Compound & System & Functional & Remark & Result \\
\hline
aluminum–molybdenum neutral-atom pair in isolation & most stable electronic state found, E = 0 for the dissociated atoms & scalar-relativistic LDA & not checked against measurements & interatomic potential at 1.8 Å 1.304 eV; interatomic potential at 2 Å -0.551 eV; interatomic potential at 2.2 Å -1.586 eV; interatomic potential at 2.4 Å -1.860 eV \\
helium–neon neutral-atom pair in isolation & most stable electronic state found, E = 0 for the dissociated atoms & scalar-relativistic CCSD(T) & the same calculation in r2SCAN missed its lab check on noble gases' repulsion below 80 eV & interatomic potential at 2 Å 0.123 eV; interatomic potential at 2.2 Å 0.045 eV; interatomic potential at 2.4 Å 0.015 eV \\
argon–tellurium neutral-atom pair in isolation & most stable electronic state found, E = 0 for the dissociated atoms & scalar-relativistic r²SCAN & not checked against measurements & interatomic potential at 3.25 Å 0.076 eV; interatomic potential at 3.5 Å 0.017 eV \\
an isolated pair of neutral As and Ru atoms & lowest electronic state found, relative to the separate atoms & scalar-relativistic CCSD(T) & not checked against measurements & interatomic potential at 1.6 Å 6.106 eV; interatomic potential at 1.8 Å -0.405 eV; interatomic potential at 2 Å -2.256 eV \\
an isolated pair of neutral Ti and Os atoms & lowest electronic state found, relative to the separate atoms & scalar-relativistic LDA & not checked against measurements; lacks spin-orbit coupling, which matters here & interatomic potential at 1 Å 122.0 eV; interatomic potential at 1.1 Å 69.03 eV; interatomic potential at 1.2 Å 36.75 eV; interatomic potential at 1.3 Å 17.01 eV; interatomic potential at 1.4 Å 5.156 eV; interatomic potential at 1.5 Å -1.726 eV \\
magnesium–silicon neutral-atom pair in isolation & most stable electronic state found, E = 0 for the dissociated atoms & scalar-relativistic ωB97M-V & not checked against measurements & interatomic potential at 0.1 Å 12416.8 eV; interatomic potential at 0.125 Å 8719.6 eV; interatomic potential at 0.15 Å 6436.7 eV; interatomic potential at 0.2 Å 3808.2 eV; interatomic potential at 0.25 Å 2400.6 eV; interatomic potential at 0.3 Å 1593.7 eV \\
an isolated pair of neutral Mg and Zr atoms & lowest electronic state found, relative to the separate atoms & scalar-relativistic CCSD(T) & not checked against measurements & interatomic potential at 1.2 Å 46.35 eV; interatomic potential at 1.3 Å 31.90 eV; interatomic potential at 1.4 Å 22.11 eV; interatomic potential at 1.5 Å 15.34 eV; interatomic potential at 1.6 Å 10.88 eV; interatomic potential at 1.8 Å 5.885 eV \\
an isolated pair of neutral Mn and Pt atoms & lowest electronic state found, relative to the separate atoms & scalar-relativistic CCSD(T) & not checked against measurements & interatomic potential at 0.3 Å 10703.7 eV; interatomic potential at 0.35 Å 7102.9 eV; interatomic potential at 0.9 Å 244.3 eV \\